Pb5Sb (R32) (on the lattice of Hg5Sb) was studied in DFT (PBEsol), where its mean nearest-neighbour distance equals 3.166 angstrom and its avg. NN distance at the Pb site (12 neighbors) equals 3.244 angstrom.
Within CHGNet 0.3.0 (machine-learned potential), ZrO2 (Pca21) (-1.5% biaxial strain in the (001) plane) is found to have a strain energy of 5.112 meV per atom and a mean in-plane stress σ<sub>∥</sub> (positive = tensile) of -4.846 GPa.